DFT results

zincblende SiGe [F-43m], C–vacancy defect pair (C_Si–V_Si), ordered-alloy cell, N↑ − N↓ equivalent to 0 μB with defect charge 0 and 1 μB with defect charge -1 | HSE (remark: the same atoms are lower as another defect; the spin is unsure; such values missed their lab check) | emission linewidth at 0 K for electron capture by the 0 charge state 0.07 eV
unsupported (100) nanosheet comprising 6 cationic layers of m-Hf0.5Zr0.5O2 (P21/c), Hf/Zr alternating plane by plane, ε_xx = ε_yy = +1.5%, unpassivated | r2SCAN+rVV10 (remark: not checked against measurements) | layer-averaged bond length for cation layer 1 (layer 1 outermost, both faces averaged) 2.080 Å | layer-averaged bond length for cation layer 2 (layer 1 outermost, both faces averaged) 2.139 Å | layer-averaged bond length for cation layer 3 (layer 1 outermost, both faces averaged) 2.143 Å
amorphous oxide with a metal composition of In:Ga:Zn = 5:1:6, O atom (bonded to 2 In, 1 Ga and 1 Zn; 2.55 Å from the defect) at an O vacancy (charge +2; the missing O was bonded to 3 In and 1 Zn; nearest metals In at 2.4 Å, In at 2.5 Å, Zn at 2.7 Å, In at 2.9 Å and Zn at 3.1 Å) | r²SCAN (remark: such values missed their lab check; a learned potential made the glass) | nuclear quadrupole coupling constant C_Q of ¹⁷O -2.45 MHz | quadrupolar asymmetry parameter η_Q 0.88
indium gallium oxide (amorphous, 2 In per 1 Ga), O atom (bonded to 2 In and 2 Ga at 2.03 to 2.21 Å), no defects, quench #2 | r²SCAN (remark: such values missed their lab check; a learned potential made the glass; the sign means little, as η is near 1) | nuclear quadrupole coupling constant C_Q of ¹⁷O -2.94 MHz | quadrupolar asymmetry parameter η_Q 0.91
free-standing (011)-oriented film of polar orthorhombic HfO2 (Pmn21, 8 cation layers thick), hkl for a 3.4 × 5.1 × 3.8 Å cell, adsorbate-free, P+ and P− faces assigned as cut | r2SCAN+rVV10 (remark: not checked against measurements; the film left that phase as it relaxed, and what it became depends on the search; the phase may yet survive in DFT; a lower form may have been missed) | avg. O bond length (O CN = 2, positive polar face) 1.98 Å | average Bader charge of 2-fold coordinated O on the positive polar surface -1.22 e | avg. O bond length (O CN = 3, positive polar face) 2.13 Å | average Bader charge of 3-fold coordinated O on the positive polar surface -1.33 e | avg. O bond length (O CN = 4, positive polar face) 2.19 Å | average Bader charge of 4-fold coordinated O on the positive polar surface -1.35 e
gas-phase dissociative electron attachment e⁻ + SiMe3(OtBu) → SiMe2(OtBu) + CH3⁻ | r2SCAN-D4//ωB97X-D3(BJ) (remark: not checked against measurements) | thermochemical threshold E_th(0 K) 3.75 eV
dissociation of an isolated WOCl4(C2H4) molecule into WCl4(C2H4) and O⁻ upon capture of a free electron | r2SCAN-D4//ωB97X-D3(BJ) (remark: not checked against measurements; a ground state's spin is unsure) | thermochemical threshold E_th(0 K) 4.41 eV
F-terminated Si(111) (one F per surface Si atom), etch step (*Si)2SiF2 + H2O(g) → (*Si)SiF2(OH) + *SiH (H2O breaking the Si-Si back bond; once the site has reacted with 1 F2), supercell cross-section 1.15 nm² | rev-vdW-DF2//r2SCAN+rVV10 (remark: not checked against measurements; an adsorbed atom starts beneath the surface; other bonds change too) | ΔE (separated reactants → product) -0.77 eV
t-phase HfO2 (space group P42/nmc) with 6.25 cation% Ce, -2% biaxial strain relative to the polar phase's (001) plane, lowest-energy orientation for this phase, one Hf30Ce2O64 SQS cell | LDA (remark: the same calculation in r2SCAN+rVV10 missed its lab check) | ΔE relative to the polar Pca2_1 film 39.3 meV per formula unit
one N atom replacing one O atom in amorphous In-Ga-Zn oxide (In:Ga:Zn atomic ratio 2:1:2), threefold O site in the pristine host, with Ga at 1.90 Å and In at 2.04 and 2.11 Å | HSE (remark: a learned potential made the glass; not checked against measurements, and a related check on crystals missed; a single hole may be bound too weakly; one site in one model) | (1+/0) charge transition level below the CBM 0.67 eV | (0/1−) charge transition level below the CBM 1.22 eV | (1+/0) charge transition level above the VBM 1.57 eV | (0/1−) charge transition level above the VBM 1.01 eV
ferroelectric orthorhombic (Pca2_1) Hf0.5Zr0.5O2(001) sandwiched between short-circuited Co-terminated CoSi2(001) electrodes, t = 8 cation layers, ordered alloy, fluorite CoSi2 strain-matched to the film, abrupt monodomain model, P = 0 for cubic fluorite | RPBE on r2SCAN+rVV10 geometries (remark: the same calculation in r2SCAN+rVV10 missed its lab check; the electrode is strained by up to 5.1%; includes any change in the interface's bonding) | electron barrier with polarization pointing away from the electrode minus that with it pointing toward the electrode -1.09 eV
the gas-phase dissociative electron attachment e⁻ + InH2(OH) → InH(OH) + H⁻ | B2GP-PLYP-D3(BJ)//ωB97X-D3(BJ) (remark: not checked against measurements) | thermochemical threshold E_th(0 K) 2.33 eV
Si dangling bond back-bonded to three C atoms near the SiO2/4H-SiC(11-20) interface, 0.8 Å into the 4H-SiC from interface 2, total charge +1, reaction: Si-H → bare Si + H in a nearby bond | r2SCAN + harmonic transition-state theory (remark: one path at one site in one model; only H's modes are counted, with one too many at the saddle; no tunnelling; the same calculation in HSE06 missed its lab check) | hydrogen/deuterium rate ratio of the back reaction at 125 °C 0.9 | hydrogen/deuterium rate ratio of the back reaction at 400 °C 0.9
indium gallium oxide (amorphous, 1 In per 5 Ga), In atom (neighbours O at 2.13, 2.13, 2.14, 2.20, 2.23 and 2.27 Å; nearest metal Ga at 2.99 Å; 2.83 Å from the defect) at interstitial H (charge 0; as H on metal; nearest metals Ga at 2.2 Å, In at 2.8 Å, Ga at 2.8 Å, Ga at 3.0 Å and Ga at 3.1 Å) | LAK on r2SCAN geometries (remark: a learned potential made the glass; the structure isn't a minimum in HSE06; this form is never the stable one in HSE06) | s-projected atomic spin population (PAW sphere) -0.002 electrons | n_p↑ − n_p↓ within the atomic PAW sphere -0.003 electrons | d contribution to the atomic spin moment inside the PAW sphere 0.000 electrons
H-terminated GaN(0001)-(2×2) with N adatoms, reaction Al(CH3)3(g) + H* → Al(CH3)2* + CH4(g) (exchange with a surface group; the molecule's C atom bonds to the surface group's H atom, and the rest of the molecule stays on the surface) at a surface N adatom, periodic surface cell, 1.05 nm² | RPBE//r2SCAN+rVV10 (remark: not checked against measurements) | pre-reaction adsorption energy, negative when bound 0.03 eV | overall reaction energy, from separated reactants to separated products -0.87 eV | energy of reaction from isolated reactants to adsorbed products, before any product desorbs -0.75 eV | E_des of the gaseous product -0.12 eV
ZnSe, Se-site Sb (Sb_Se) | r²SCAN (remark: the spin is unsure) | unpaired-electron count n_unp at a net charge of 0 1 | unpaired-electron count n_unp at a net charge of -1 0.0
GeH4 on the bare molybdenum (110) surface, coverage 0.89 per nm², reacted: split into GeH (on Mo) and 3 × H (on Mo), 3 Ge-H bonds opened | RPBE | shortest Ge-Mo bond length between adsorbate and surface 2.54 Å
underdense amorphous InGaZnO4 of density 5.53 g/cm³, O atom (bonded to 1 In, 1 Ga and 2 Zn; 2.49 Å from the defect) at an O vacancy holding two H (charge 0; as two H on metals; the missing O was bonded to 2 In, 1 Ga and 1 Zn; nearest metals Ga at 1.7 Å, Zn at 2.1 Å, In at 2.5 Å, In at 2.8 Å and Ga at 2.9 Å) | LAK on r2SCAN geometries (remark: such values missed their lab check; a learned potential made the glass) | nuclear quadrupole coupling constant C_Q of ¹⁷O 1.48 MHz
gaseous Ti(NH2)2(NMe2)2⁻, doublet, anion of: diamidobis(dimethylamido)titanium | ωB97X-D3(BJ) | Ti Hirshfeld charge 0.39 e | Hirshfeld charge per amido ligand -0.32 e | Hirshfeld charge q(NMe2) of each dimethylamido ligand -0.38 e | spin population (Hirshfeld) of the titanium atom 0.89 | integrated Hirshfeld spin density on each amido ligand 0.03 | integrated Hirshfeld spin density on each dimethylamido ligand 0.03
(111) face of TiN with a full O adlayer, one-third H-capped, occupying the positions of the missing next N layer, F atom (bonded to Mo; F-Mo 1.85 Å; one of 2 alike) of intact adsorbed MoF6, at a coverage of 1.08/nm² | r2SCAN ΔSCF on r2SCAN+rVV10 geometries (remark: not checked against measurements; an idealized termination; may be in another magnetic state; a bond of the surface opens; a charge-transfer final state, so the main line may lie higher) | ΔBE(F 1s) vs. F bonded to Mo in MoF6(g) (adsorbate-free surface work function Φ added) -6.37 eV | final-state component ΔE_final of the F 1s shift from F bonded to Mo in MoF6 gas, after addition of the work function of the surface without adsorbate -3.29 eV
reaction iPr-dad* → 2 CH3CH(CH3)NCH* on Al/Co-terminated CoAl(110), iPr-dad: 1,4-diisopropyl-1,4-diazabutadiene | rev-vdW-DF2 (remark: this method missed its lab check) | barrier height from the adsorbed reactant to the transition state 0.33 eV | apparent activation barrier, referenced to the gas-phase reactant -2.90 eV
Co6 cluster adsorbed on graphene, non-reacted adsorption configuration | GGA-PBEsol (remark: the same calculation in r2SCAN+rVV10 missed its lab check) | energy of the heaped or upright form less the flat-lying form -2.36 eV
methyl-functionalized amorphous SiO2 (model of SiOCH) with 2.8 Si-CH3/nm² and 1.4 OH/nm², HCOOH adsorbed, 1.45 nm² slab cell, gas phase at 10 Pa | transition-state theory on HSE06-D3(BJ)//r2SCAN+rVV10 (remark: not checked against measurements; one patch of a glass that a learned potential made; the slab may have a lower form) | log10 of the equilibrium site occupancy (fraction of sites) by the intact molecule at 250 °C, neglecting reactions -5.7
appearance of H⁺ from gaseous InH2(NiPr2) under electron impact (co-products: InH(NiPr2) + 2 e⁻) | ωB97M-V//ωB97X-D3(BJ) (remark: not checked against measurements) | thermochemical threshold E_th(0 K) 16.52 eV
amorphous In-Ga-Zn oxide (In:Ga:Zn = 2:1:1), In atom (bonded to 6 O at 2.05 to 2.55 Å), defect-free, quenched sample 4 | HSE06 on r2SCAN geometries (remark: such values missed their lab check, which had only other elements; a learned potential made the glass; the sign means little, as η is near 1) | ¹¹⁵In C_Q 234 MHz
O-site vacancy at the (100)-plane 180° domain wall in Pca2₁ orthorhombic Hf0.5Zr0.5O2, with tetragonal displacements continuing across the wall and no slip of the polar layers, alternating cation planes normal to c, charge state +2, 3-fold coordinated oxygen site at (0.25, 0.75, 0.25) in reduced coordinates of the nonpolar parent, 51 Å² of wall per defect, wall motion keeping oxygen in its tetrahedral cation cage | LDA on r2SCAN+rVV10 geometries (remark: not checked against measurements; depends on the cell's width) | energy barrier for moving the defect-free domain wall over the same wall area 0.293 eV
aqueous cleavage of the Ti-N bond of Ti(OOH)(OH)2-NHTi(OH)3 (a cluster model of titanium nitride in peroxide) by HO2⁻ (keeping its O-O bond), plus 3 explicit H2O, etchant conc. 1 M, route beginning with attachment of the incoming group to the metal | ωB97M-V/SMD//B3LYP-D4 (remark: this method missed its lab check; the change with temperature is unreliable; the metal has fewer neighbors than in many solids, so may react far more easily than its film; the metal may hold too few waters; ωB97M-V's barriers on metals are below measured ones; forms with a further bridge, which can be much lower, were left out) | activation free energy at 80 °C (largest rise from the reactants or any earlier minimum) 31.6 kJ mol⁻¹ | log10 k (Eyring, per bond, k in s⁻¹, 80 °C, 1 M etchant) 8.2
the reaction Ti(N(CH3)2)2Cl2* + Al(CH3)3* → Ti(N(CH3)2)2Cl* + Al(CH3)3Cl* on Al-terminated γ-TiAl(110) | harmonic transition-state theory on rev-vdW-DF2 (remark: this method missed its lab check on barriers; the saddle is only one stage's, and another may be higher; DFT didn't follow the whole path) | log10 of the forward rate constant in site⁻¹ s⁻¹ at 200 °C and unit coverages 5.7 | log10 of the forward rate constant in site⁻¹ s⁻¹ at 300 °C and unit coverages 7.2 | log10 of the forward rate constant in site⁻¹ s⁻¹ at 400 °C and unit coverages 8.3 | 300 °C reverse rate constant per site at unit coverages, log10(k/s⁻¹) 9.2
CH3CHCH2* ⟶ CH3CHCH* + H* at the Ni-terminated (100) facet of δ-phase Ni2Si (lattice constants b < a < c) | harmonic transition-state theory on optB88-vdW//rev-vdW-DF2 (remark: the same calculation in rev-vdW-DF2 missed its lab check on barriers) | log10(k_f/s⁻¹) at 200 °C 3.3 | log10(k_f/s⁻¹) at 300 °C 5.0 | log10(k_f/s⁻¹) at 400 °C 6.1 | 300 °C reverse rate constant per site at unit coverages, log10(k/s⁻¹) 8.9 | log10 of the reaction probability per gas-surface collision at 300 °C -0.7
reaction Cu(P(CH3)3)* → Cu* + P(CH3)3* on Al-terminated θ-CuAl2(001) precovered with 10.9 Al per nm², cell cross-section 1.46 nm^2 | r2SCAN+rVV10//rev-vdW-DF2 (remark: the same calculation in rev-vdW-DF2 missed its lab check on clean surfaces' barriers) | barrier height from the adsorbed reactant to the transition state 0.77 eV | reverse activation barrier from the separately adsorbed products 0.80 eV | transition-state destabilisation relative to the clean surface, both energies referenced to the gas (positive = less stable) -0.66 eV
beta-Si3N4 (0001) with 6.0 OH and 6.0 NH groups per nm², reaction O-H* + HfCp(NMe2)3 → O-Hf(NMe2)3* + CpH (HfCp(NMe2)3 = (cyclopentadienyl)tris(dimethylamido)hafnium), 1.50 nm² slab cell, gas phase at 10 Pa | transition-state theory on rev-vdW-DF2//r2SCAN+rVV10 (remark: this method missed its lab check on sticking probabilities; an approximate top, which may be no true saddle; the slab has a lower form; with estimated vibrations) | log10 of the forward rate constant from the adsorbed state (s⁻¹) at 250 °C 1.6
4H-SiC(0001), with one OH on each top Si atom, ordered monolayer of the silanetriol C18H40O3Si (O-H* + R-Si(OH)3 → O-Si(OH)2R* + H2O, R = octadecyl) | BEEF-vdW on rev-vdW-DF2 geometries (remark: not checked against measurements; on the hexagonally stacked one of this polytype's two terraces; the silanes aren't cross-linked; a small difference, which magnifies errors; at one density or more, a proton has passed between the heads, so the equation gives their average form) | grafting energy per additional molecule between grafting densities of 3.49 and 4.07 nm⁻² (negative = favourable) -1.0 eV